At the PBEsol level, a cluster of 4 Mn atoms on a MoSe2 monolayer (no chemical reaction with the support) (remark: the same calculation in r2SCAN+rVV10 missed its lab check) shows an energy of the heaped or upright form relative to the flat-lying form of -0.50 eV.
At the PBEsol level, an adsorbed molybdenum cluster of 4 atoms on clean monoclinic WO3(001) (no chemical reaction with the support) (remark: the same calculation in r2SCAN+rVV10 missed its lab check; an atom lies within the surface; may include a change of the surface itself; the two forms lie at unlike depths, so it's no preference of shape) shows an energy of the heaped or upright form relative to the flat-lying form of 0.76 eV.